Calculated properties

[r2SCAN+rVV10] a 2-atom Mn cluster on a free monolayer of MoS2, with one top S in 16 missing, lowest heaped or upright form (remark: the heaped form may be barely stable, or a saddle; its magnetic state differs between methods): shortest intracluster Mn–Mn distance = 2.85 angstrom, minimum distance to surface S atoms = 2.50 angstrom, net atomic charge summed over the cluster, Bader method = 0.89 e, net Hirshfeld spin moment of the cluster = 10.4 Bohr magnetons, binding energy of the cluster to the surface, relative to the free cluster in the same frozen geometry (positive if bound) = 2.17 eV
[GGA-PBEsol] 4-atom Mn cluster on the Rh(111) surface, lowest-energy 3D or upright configuration: shortest intracluster Mn–Mn distance = 2.37 angstrom, minimum distance to surface Rh atoms = 2.42 angstrom, net atomic charge summed over the cluster, Bader method = 1.43 e, net Hirshfeld spin moment of the cluster = 7.4 Bohr magnetons, binding energy of the cluster to the surface, relative to the free cluster in the same frozen geometry (positive if bound) = 9.91 eV